Q: What does HSE12 give for a neutral cadmium vacancy (VCd) (site 2 of 5) in Cd5ZnS4Se2 (space group Cm) (24-atom host supercell)?
A: The calculated largest eigenvalue gap in the neighborhood of the Fermi level is 1.364 eV and the largest on-site spin moment is 0.400 μ_B.

Task: estimate the HSE06 result for K3InP2 (space group C2/c).
Answer: calculated largest eigenvalue gap in the neighborhood of the Fermi level 1.505 eV and calculated ε(lowest unoccupied) − ε(highest occupied) 1.505 eV

Q: What does HSEsol give for Co substituting for Cu in Cu2Al2S3Se (space group C2) (1 in 8)?
A: The calculated largest eigenvalue gap in the neighborhood of the Fermi level is 1.915 eV, the calculated ε(lowest unoccupied) − ε(highest occupied) is 1.915 eV, the total spin magnetic moment of the cell is 2 μ_B and the largest on-site spin moment is 1.857 μ_B.

Task: estimate the HISS result for Cl substituting for O (4-fold site) in MgCuVO4 (space group Cmcm) (1 in 16).
Answer: calculated largest eigenvalue gap in the neighborhood of the Fermi level 3.353 eV, calculated ε(lowest unoccupied) − ε(highest occupied) 3.353 eV, total spin magnetic moment of the cell 1 μ_B and largest on-site spin moment 0.771 μ_B

Task: estimate the HSE06 result for Sn substituting for P in MgGeP2 (space group I-42d) (1 in 16).
Answer: calculated largest eigenvalue gap in the neighborhood of the Fermi level 0.878 eV, calculated ε(lowest unoccupied) − ε(highest occupied) 0.878 eV, total spin magnetic moment of the cell 1 μ_B and largest on-site spin moment 0.323 μ_B
Experiment gives undoped MgGeP2 (sphalerite, F-43m) a band gap of 2.0 eV.

Q: What does HSE06 give for MgGd3AlS7 (space group P63)?
A: The calculated largest eigenvalue gap in the neighborhood of the Fermi level is 3.335 eV, the calculated ε(lowest unoccupied) − ε(highest occupied) is 3.335 eV and the largest on-site spin moment is 7.016 μ_B.

Task: estimate the PBEsol result for aluminum replacing tin (AlSn) (site 3 of 4) in HfSn4S3Se7 (space group P3m1) (1 out of 12).
Answer: calculated largest eigenvalue gap in the neighborhood of the Fermi level 0.280 eV and calculated ε(lowest unoccupied) − ε(highest occupied) 0.000 eV

Q: What does HSE06+D3(BJ) give for bromine replacing iodine (BrI) (site 2 of 3) in ZrI2Cl (space group Amm2) (1 out of 16) (remark: doubtful)?
A: The calculated largest eigenvalue gap in the neighborhood of the Fermi level is 0.698 eV.

Task: estimate the LDA result for a neutral hydrogen interstitial (H_i) in RbLiSnF6 (space group P312) (27-atom host supercell).
Answer: calculated largest eigenvalue gap in the neighborhood of the Fermi level 3.388 eV and calculated ε(lowest unoccupied) − ε(highest occupied) 0.392 eV

Q: What does HSE06 give for tin replacing germanium (SnGe) in perovskite ZnGeO3 (space group Pnma) (1 out of 8)?
A: The calculated largest eigenvalue gap in the neighborhood of the Fermi level is 3.804 eV and the calculated ε(lowest unoccupied) − ε(highest occupied) is 3.804 eV.

Task: estimate the r2SCAN+D3(BJ) result for a neutral iodine vacancy (VI) (site 2 of 3) in N2H3I3 (space group P21/m) (32-atom host supercell).
Answer: calculated largest eigenvalue gap in the neighborhood of the Fermi level 0.544 eV and calculated ε(lowest unoccupied) − ε(highest occupied) 0.544 eV

Task: estimate the LDA result for selenium replacing sulfur (SeS) (site 1 of 6) in ordered Cd0.875Zn0.125S (space group Amm2) (1 out of 16).
Answer: calculated largest eigenvalue gap in the neighborhood of the Fermi level 0.809 eV and calculated ε(lowest unoccupied) − ε(highest occupied) 0.809 eV